{"formula": "CuAl₃Sb₂Se₂", "sg": "P-4m2, #115", "xc": "r2SCAN meta-GGA", "net spin moment [μB per atom]": 0.0}
{"formula": "AuSn₅As₄", "sg": "I4/mmm, #139", "xc": "r2SCAN meta-GGA", "E_form [eV atom⁻¹]": -0.1}
{"formula": "CaCdZn2Se4", "sg": "I-42m", "case": "(102) surface", "xc": "r2SCAN+rVV10", "surface formation energy [J m⁻²]": 0.5}
{"formula": "HgCd₅O₆", "sg": "C2/m, #12", "xc": "HSE06 hybrid DFT", "calculated Eg [eV]": 0.3}
{"formula": "PtTeI₂", "sg": "P2₁/m, #11", "xc": "r2SCAN+rVV10", "E_form [eV atom⁻¹]": -0.3}
{"formula": "YRh₂ (110) surface", "sg": "Fd-3m, #227", "xc": "r2SCAN meta-GGA", "workfunction [eV]": 3.9}
{"formula": "Y₄PdCd", "sg": "F-43m, #216", "xc": "r2SCAN meta-GGA", "crystallographic density Dx [g/cm³]": 5.90, "energy relative to competing phases [meV per atom]": -13, "cohesive energy (E_coh) [eV atom⁻¹]": 4.08, "DOS(EF) [per eV per atom]": 0.90}
{"formula": "LiEr6S8", "sg": "Fm-3m", "xc": "r2SCAN+rVV10", "crystallographic density Dx [g/cm³]": 6.69, "energy relative to competing phases [meV per atom]": 15, "DOS(EF) [per eV per atom]": 0.15}
{"formula": "YPd₃S₄", "sg": "Pm-3n, #223", "xc": "r2SCAN meta-GGA", "net spin moment [μB per atom]": 0.0}
{"formula": "ZnBe₃Te₄", "sg": "I-42m, #121", "xc": "HSE06 hybrid DFT", "calculated lowest direct bandgap [eV]": 2.72}
{"formula": "CdAlBiTe", "sg": "R3m", "xc": "HSE06 hybrid DFT", "volume per atom [Å^3/atom]": 33}
{"formula": "Sc3ZrCu2", "sg": "P4/mmm", "xc": "Meep, on r2SCAN+rVV10", "248 nm extinction ratio as a wire-grid polarizer [dB]": 23.9, "transmission of the wire grid at 248 nm [%]": 45}
{"formula": "Zr5Sn3Se", "sg": "P63/mcm", "xc": "r2SCAN meta-GGA", "Ep,mid/Ep,max of the three principal plasma energies": 0.68, "solar absorptivity of a planar surface [%]": 49, "visible light transmittance of a film 200 nm thick [%]": 0.00, "localised surface plasmon Q factor (−ε1/ε2) for 555 nm light": 0.00, "spectral reflectance at 555 nm [%]": 44, "reflectance contrast between polarisations at 555 nm [points]": 2}
{"formula": "ordered AlSb₀.₂₅As₀.₇₅", "sg": "P-43m, #215", "xc": "r2SCAN+rVV10", "crystallographic density Dx [g/cm³]": 3.89, "energy relative to competing phases [meV per atom]": 30, "cohesive energy (E_coh) [eV atom⁻¹]": 3.85}
{"formula": "CaCe4Nb2O12", "sg": "C2/m", "case": "temperature: 300, mass of: Ca, mass: 140.0", "xc": "Boltzmann equation in PET-OMat, on a structure that the potential relaxed and DFT didn't, with Ca's mass set to 140", "κC/(κP + κC) at room temperature (MLIP-based phonon BTE, mass substitution on one element) [%]": 12.03, "relative contribution of four-phonon processes to the scattering of heat-carrying modes at room temperature, from the Boltzmann transport equation with a machine-learned potential and one element's atomic mass modified [%]": 5.4, "phonon mean free path at 50% cumulative lattice thermal conductivity at room temperature (BTE, machine-learning potential, one element's mass changed) [nm]": 22.9, "a-axis lattice thermal conductivity at room temperature (BTE, machine-learned potential, atomic mass of one element modified) [W/m·K]": 3.02, "κph,b (300 K, BTE with an ML potential, modified mass for one atomic species) [W/m·K]": 3.50, "lattice thermal conductivity along the c axis at room temperature (BTE, machine-learning potential) with the atomic mass of one element changed [W/m·K]": 2.87}
{"formula": "Zr₃GaO", "sg": "Cmcm, #63", "xc": "r2SCAN meta-GGA", "smallest unscreened plasma frequency for any polarisation direction [eV]": 1.83, "free-carrier plasma frequency along the direction where it is highest [eV]": 4.75, "plasma frequency ωp along a [eV]": 4.75, "b-axis plasma frequency [eV]": 1.83, "plasma frequency along the c axis [eV]": 2.79, "root mean square Fermi velocity [10⁵ m/s]": 3.86}
{"formula": "Ba₃Ga₃NbSi₂O₁₄", "sg": "P321, #150", "xc": "r2SCANh", "low-frequency dielectric constant": 12}
{"formula": "ScGeO", "sg": "P4/nmm", "case": "(100) surface", "xc": "r2SCAN meta-GGA", "surface formation energy [J m⁻²]": 1.1}
{"formula": "AuSi", "sg": "Cmcm, #63", "xc": "r2SCAN+rVV10", "E_form [eV atom⁻¹]": 0.0}
{"formula": "Pr2CuFeO6", "sg": "P21/c", "xc": "r2SCAN+U", "lowest optical phonon frequency ω_opt(Γ) [1/cm]": 87}
{"formula": "TlPt₂S₃", "sg": "P-3m1, #164", "case": "temperature: 300", "xc": "HSE06+D3", "HSE06 κph(300 K) along the crystallographic c axis from the Peierls–Boltzmann equation [W/m·K]": 0.98}
{"formula": "Pd₈In₂Te", "sg": "P4/mmm, #123", "xc": "r2SCAN meta-GGA", "volume per atom [Å^3/atom]": 17}
{"formula": "Fe₁₀Al₆B", "sg": "P-31m, #162", "xc": "r2SCAN meta-GGA", "E_form [eV atom⁻¹]": -0.1}
{"formula": "Sc₃AlN", "sg": "Pm-3m, #221", "xc": "r2SCAN meta-GGA", "volume per atom [Å^3/atom]": 17}
{"formula": "BaGe4O9", "sg": "P-6c2", "xc": "HSE06 hybrid DFT", "calculated lowest direct bandgap [eV]": 5.05}
{"formula": "ZnBeSi₂N₄", "sg": "I-4, #82", "xc": "r2SCAN meta-GGA", "lattice thermal conductivity κa at room temperature from r2SCAN BTE calculations [W/m·K]": 48.91, "lattice thermal conductivity along the b axis at room temperature (BTE, r2SCAN) [W/m·K]": 48.91, "c-axis κ_lat at room temperature from first-principles Boltzmann transport (r²SCAN) [W/m·K]": 61.39, "phonon mean free path at 50% cumulative lattice thermal conductivity at room temperature (BTE, r2SCAN) [nm]": 235.7, "isotopically pure average lattice thermal conductivity at room temperature (r2SCAN, BTE) [W/m·K]": 58.35, "four-phonon (4ph) share of scattering among the phonons responsible for heat transport at room temperature from the Peierls–Boltzmann equation in r2SCAN [%]": 2.1}
{"formula": "SmNbB₄", "sg": "Cmmm, #65", "case": "spin-orbit: if heavy", "xc": "r2SCAN meta-GGA", "phonon-limited resistivity along the most conductive direction at room temperature [μΩ·cm]": 23.83, "ratio of the resistivity along the least conductive direction to that along the most conductive": 1.48, "phonon-limited resistivity at 77 K from the Ziman formula (r2SCAN, including any spin-orbit correction) [μΩ·cm]": 2.37, "temperature coefficient of the phonon-limited resistivity at room temperature (r2SCAN, with any spin-orbit correction) [% per K]": 0.468, "Drude relaxation time at room temperature (r2SCAN, with any spin-orbit correction) [fs]": 26.3, "Drude plasma energy at the r2SCAN level, with any correction for the spin-orbit interaction [eV]": 2.51}
{"formula": "CaZnTeS", "sg": "P3m1", "xc": "r2SCAN meta-GGA", "lattice thermal conductivity κa at room temperature from r2SCAN BTE calculations [W/m·K]": 3.17, "lattice thermal conductivity along the b axis at room temperature (BTE, r2SCAN) [W/m·K]": 3.17, "c-axis κ_lat at room temperature from first-principles Boltzmann transport (r²SCAN) [W/m·K]": 0.90, "phonon mean free path at 50% cumulative lattice thermal conductivity at room temperature (BTE, r2SCAN) [nm]": 11.8, "isotopically pure average lattice thermal conductivity at room temperature (r2SCAN, BTE) [W/m·K]": 2.43, "four-phonon (4ph) share of scattering among the phonons responsible for heat transport at room temperature from the Peierls–Boltzmann equation in r2SCAN [%]": 21.3}
{"formula": "TiVP (112) surface", "sg": "Pnma, #62", "xc": "r2SCAN meta-GGA", "surface formation energy [J m⁻²]": 2.3}
{"formula": "Co2TiGe", "sg": "Fm-3m", "xc": "the RPA on formation and cohesion (on r2SCAN's orbitals)", "RPA atomization energy per atom [eV atom⁻¹]": 4.67}
{"formula": "Hf₂CuSi₄", "sg": "Cmcm, #63", "xc": "r2SCAN+rVV10", "crystallographic density Dx [g/cm³]": 8.20, "energy relative to competing phases [meV per atom]": -3, "cohesive energy (E_coh) [eV atom⁻¹]": 5.82, "DOS(EF) [per eV per atom]": 0.25}
{"formula": "Zn₂InSbO₆", "sg": "R3, #146", "xc": "HSE06 hybrid DFT", "E_form [eV atom⁻¹]": -1.5}